## BaMg₂O₃ in Immm
HSE06 results
computed band gap: 4.70 eV

## Rh₃Pt₅ in C2, neutral Pt-site vacancy (V_Pt) (next to 8 Pt and 4 Rh), 32 atoms per supercell
WC results
density of states within about 0.4 eV of the Fermi level: 1.588 states/eV per atom